The reaction O-Mn(C5H5)* + HCOOH → O-Mn(O2CH)* + CpH (co-reactant's ligand exchange; following O-H* + MnCp2 → O-Mn(C5H5)* + CpH; the grafted Mn is bonded to one O and one OH of the surface) on hydroxylated α-cristobalite SiO₂(101) with 4.9 single silanols per nm² (1.63 nm² slab cell) was studied in r²SCAN+rVV10 (remark: the reference surface isn't in its lowest form; the reference surface relaxed to a lower form; the surface rearranged as it relaxed), where its product-state bond length of the newly formed Mn–O bond equals 2.17 angstrom.